At the r²SCAN level, MnCu6Au5 (space group Immm) shows an electronic DOS at the Fermi energy of 0.33 per eV per atom.
At the r²SCAN level, Co<sub>3</sub>Nb (space group P6<sub>3</sub>/mmc) shows a mean atoms-in-molecules (AIM) basin volume for Nb of 12.5 Å^3 and a mean atoms-in-molecules (AIM) basin volume for Co of 11.9 Å^3.
At the r²SCAN+rVV10 level, As<sub>10</sub>Te<sub>3</sub> (space group R-3m) shows a calculated band gap including spin-orbit coupling of 0.00 eV.
According to r²SCAN, MnMgSc<sub>2</sub>C (space group P4/mmm) has a volume-specific absorption cross-section σ<sub>abs</sub>/V of a small sphere in H₂O (400–700 nm) of 18 μm²/μm³ and a volume-specific absorption cross-section σ<sub>abs</sub>/V of a small sphere in H₂O (700–1350 nm) of 5.7 μm²/μm³.
At the r²SCAN level, Al<sub>3</sub>RhY<sub>2</sub> (space group P6<sub>3</sub>/mmc) shows a real part of the dielectric function at 633 nm of 4.7 and an optical dielectric constant (imaginary part, 633 nm) of 22.
At the HSE06 level, RbCsGeOS<sub>2</sub> (space group C2/m) shows a calculated smallest direct band-gap energy E<sub>g</sub>,dir of 4.11 eV and a calculated band gap including spin-orbit coupling of 4.07 eV.
According to r²SCAN, Ga<sub>2</sub>Sr<sub>3</sub>Ge<sub>2</sub> (space group Immm) has a real part of the dielectric function at 633 nm of 11 and an optical dielectric constant (imaginary part, 633 nm) of 14.
According to r²SCAN+rVV10, PaHSe<sub>2</sub> (space group R3m) has an elastic shear modulus of 23.5 GPa, an E-modulus of 59.4 GPa, a lateral contraction ratio ν of 0.27, a calculated density of 7.50 g cm⁻³, a K of 31.0 GPa and a Ranganathan–Ostoja-Starzewski anisotropy index of 8.9.